First-principles data

| formula | theory | interface energy [J/m²] |
|---|---|---|
| Pb on Si(111) | DFT-r2SCAN | 0.622 |